MS2 predicts that Ra4TeSH4 (Cmmm, #65) has a V/N of 26.8 Å3/atom.

N12 gives the sodium silver chloride Na2AgCl3 (C2/m, #12) a V/N of 21.6 Å3/atom.

r²SCAN predicts that NbSn intermetallic (Cmcm, #63) has a V/N of 20.6 Å3/atom.

GGA-PBEsol gives Pt7AlGe2 (I4/mmm) a V/N of 15.7 Å3/atom.

MACE-MPA-0 (machine-learned potential) gives Y4CoAg (C2/c) a V/N of 25.9 Å3/atom.

GGA-PBEsol predicts that CaCu3Si2Ge2O12 (C2/m, #12) has a V/N of 8.9 Å3/atom.

PET-OMat-S (machine-learned potential) predicts that ScZrIn intermetallic (P6_3/mmc, #194) has a V/N of 22.7 Å3/atom.

r²SCAN predicts that the scandium indium oxide ScInO3 (R-3, #148) has a V/N of 13.2 Å3/atom.